Simulation summary

| Formula | Space group | Theory | Remark | Energy of mixing from CaPb2SnTe4 and CaPb2SnS4 in the P2/m structure [meV/atom] |
|---|---|---|---|---|
| CaPb2SnTe2S2 | P2/m | hybrid DFT (HSE06) | doubtful: the cell and its end members may not have kept one structure | 83.13 |